Computed values

Ge–Si bond cleavage in GeH2(SiH3)-SiH3 (a cluster model of SiGe) by HF in aqueous solution, 1 M etchant, +4 explicit H2O, direct reaction, no adduct formed by ωB97M-V/SMD//B3LYP-D4 (remark: this method missed its lab check; ωB97M-V's barriers for Ge and SiGe are far above those from measured etch rates) → gas-phase electronic contribution to ΔG‡ at 25 °C 155.0 kJ/mol, continuum solvation component of the Gibbs free energy barrier at 25 °C -24.3 kJ/mol, ΔZPVE term in ΔG‡ (25 °C) -6.4 kJ/mol, finite-temperature enthalpy correction to the Gibbs free energy barrier (without ZPVE) at 25 °C 3.8 kJ/mol, contribution of the entropy of activation to ΔG‡ at 25 °C (−TΔS‡) 44.0 kJ/mol
reaction HfHCpN* → HfH(Cp)* + N* on Hf/N-terminated HfN(100) by r²SCAN+rVV10//rev-vdW-DF2 (remark: the same calculation in rev-vdW-DF2 missed its lab check) → transition-state energy relative to the adsorbed reactant 2.88 eV
the reaction 7 Al(CH3CH(CH2)CH3)3(g) + 2 Ni(CH2CHCH2)Cp(g) → Ni2Al3(s) + 2 Al(CH3CH(CH2)CH3)2(CH2CHCH2)(g) + 2 AlCp(g) + 17 CH3C(CH2)CH3(g) + 17/2 H2(g) by RPBE//rev-vdW-DF2 (remark: this method missed its lab check, putting depositions too far uphill) → electronic contribution to the reaction energy 5.41 eV, free energy of reaction, ΔGr, at 200 °C and a partial pressure of 1 bar for each gas -11.40 eV, free energy of reaction, ΔGr, at 300 °C and a partial pressure of 1 bar for each gas -14.38 eV, free energy of reaction, ΔGr, at 400 °C and a partial pressure of 1 bar for each gas -17.38 eV
Q³ α-cristobalite SiO2(101) surface (4.9 SiOH nm⁻²), gain peak (mostly the O-H stretch of weakly hydrogen-bonded OH bonded to Si; the lower in wavenumber of 2 such) in the infrared difference spectrum (after less before, reacting groups only, field normal to the surface, 20 cm-1 line width) of the step Hf-O-H* + AlMe3 → Hf-O-AlMe2* + CH4 (earlier: HfCl4 binds at O-H and loses Cl as HCl, then H2O replaces the grafted group's Cl with OH, releasing HCl (three times)), computational cell 1.6 nm² in area by r²SCAN+rVV10 (remark: not checked against measurements; the product may have lower forms) → IR band strength gained per cell, quoted for a single line with the same peak height 140 km/mol